Simulation summary

BEEF-vdW gives the (10-10) surface of Hf3AuCu2Zn3 (space group P-62m) (6.0 Å film) (remark: doubtful: it includes the strain energy of another functional's geometry) a surface energy of 2.08 J/m2. PBEsol+SOC predicts that the (110) surface of Mn-Rh-Ga compound MnRh2Ga (space group Fm-3m) (4.2 Å film) (remark: doubtful: it includes the strain energy of another functional's geometry) has a surface energy of 2.11 J/m2. r²SCAN+rVV10 predicts that a (11-20)-oriented copper aluminum diselenide surface (space group R3m) (11.9 Å film) has a surface energy of 0.40 J/m2. r²SCAN gives the (100) surface of barium nickel gold phosphide BaNiAuP (space group P4/nmm) (3.9 Å film) a surface energy of 0.75 J/m2. vdW-DF2 predicts that the (001) surface of rubidium telluride Rb2Te5 (space group C2/m) (5.1 Å film) (remark: doubtful: it includes the strain energy of another functional's geometry) has a surface energy of 0.21 J/m2. PET-OMAD-S+D3(BJ) (machine-learned potential) gives a (100)-oriented Al2BP2As surface (space group I-4m2) (3.6 Å film) a surface energy of 0.97 J/m2. PET-OMat-S (machine-learned potential) gives the (11-20) surface of yttrium niobium nitride YNbN2 (space group P63/mmc) (6.3 Å film) a surface energy of 2.00 J/m2. HSE predicts that the (100) surface of strontium copper silicide SrCu2Si2 (space group I4/mmm) (6.2 Å film) (remark: doubtful: it includes the strain energy of another functional's geometry) has a surface energy of 1.14 J/m2. GGA-PBEsol predicts that a (11-20)-oriented Pb4CdS3Se2 surface (space group R3m) (8.3 Å film) has a surface energy of 0.33 J/m2. GGA-PBEsol predicts that a (100)-oriented Sr2Cu2ZnO2S2 surface (space group I4/mmm) (6.0 Å film) has a surface energy of 0.85 J/m2. mBEEF predicts that the (100) surface of WNi3 (space group I4/mmm) (3.5 Å film) (remark: doubtful: it includes the strain energy of another functional's geometry) has a surface energy of 2.77 J/m2. SevenNet-l3i5 (machine-learned potential) gives the (11-20) surface of Co-Pd-Ni compound Co2PdNi4 (space group R3m) (3.8 Å film) a surface energy of 2.09 J/m2. GGA-PBEsol predicts that the (100) surface of tin telluride SnTe5 (space group P2/m) (21.9 Å film) has a surface energy of 0.33 J/m2. SCAN+rVV10 predicts that the (10-10) surface of Mg-Au-Bi compound Mg6AuBi2 (space group P-62m) (13.2 Å film) (remark: doubtful: it includes the strain energy of another functional's geometry) has a surface energy of 0.61 J/m2. optB86b-vdW predicts that a (010)-oriented SnGeTe2 surface (space group Cm) (10.7 Å film) (remark: doubtful: it includes the strain energy of another functional's geometry) has a surface energy of 0.48 J/m2. GAM predicts that the (010) surface of calcium cadmium arsenide Ca2CdAs2 (space group Cmc21) (16.2 Å film) (remark: doubtful: it includes the strain energy of another functional's geometry) has a surface energy of 0.61 J/m2. MACE-MPA-0 (machine-learned potential) predicts that the (110) surface of V-Ni-Al compound VNi2Al3 (space group P4/mmm) (5.9 Å film) has a surface energy of 1.57 J/m2. DFT-LDA gives the (100) surface of yttrium bismuth vanadium oxide YBiV2O8 (space group I-4m2) (7.2 Å film) (remark: doubtful: it includes the strain energy of another functional's geometry) a surface energy of 0.56 J/m2. r²SCAN gives the (100) surface of NiSi2P3 (space group Imm2) (3.5 Å film) a surface energy of 0.84 J/m2. r²SCAN predicts that the (110) surface of rubidium lithium aluminum hydride Rb2LiAlH6 (space group Fm-3m) (5.6 Å film) has a surface energy of 0.37 J/m2. BEEF-vdW gives the (110) surface of Co-Zn-Al compound Co4ZnAl5 (space group P4/mmm) (6.0 Å film) (remark: doubtful: it includes the strain energy of another functional's geometry) a surface energy of 1.84 J/m2. GGA-PBEsol predicts that a (10-10)-oriented hexagonal UPt3 surface (9.8 Å film) has a surface energy of 1.89 J/m2. DFT-LDA gives the (110) surface of Ba-Ca-Zn compound BaCaZn (space group P4/mmm) (10.9 Å film) a surface energy of 0.74 J/m2. DFT-LDA predicts that the (11-20) surface of alpha-Ga2O3 (space group R-3c) (5.0 Å film) (remark: doubtful: it includes the strain energy of another functional's geometry) has a surface energy of 1.72 J/m2. HSEsol predicts that the (11-20) surface of Y-Sc compound Y3Sc2 (space group R-3m) (5.1 Å film) (remark: doubtful: it includes the strain energy of another functional's geometry) has a surface energy of 1.20 J/m2. MACE-MPA-0 (machine-learned potential) gives the (110) surface of Ti-Ru-Ir-Al compound TiRuIrAl (space group F-43m) (12.8 Å film) a surface energy of 2.37 J/m2. HSEsol predicts that the (11-20) surface of sodium gadolinium selenide NaGdSe2 (space group R-3m) (8.3 Å film) (remark: doubtful: it includes the strain energy of another functional's geometry) has a surface energy of 0.77 J/m2. PET-OMAD-S (machine-learned potential) gives the (110) surface of Y-Sc-Cu compound YSc2Cu (space group Cmcm) (12.7 Å film) a surface energy of 1.33 J/m2. GGA-PBEsol predicts that the (10-11) surface of Ta5Ni8 (space group R-3m) (12.2 Å film) has a surface energy of 2.78 J/m2. PET-MAD-S 1.6 (machine-learned potential) predicts that a (11-20)-oriented CsGeBiBr6 surface (space group P312) (7.3 Å film) has a surface energy of 0.08 J/m2. r²SCAN+rVV10 gives the (0001) surface of Mg-Rh-Ag compound Mg4Rh2Ag3 (space group P-3m1) (8.4 Å film) (remark: doubtful: it includes the strain energy of another functional's geometry) a surface energy of 1.38 J/m2. GGA-PBEsol predicts that the (010) surface of Pt-In compound Pt5In2 (space group Cccm) (12.2 Å film) has a surface energy of 1.90 J/m2.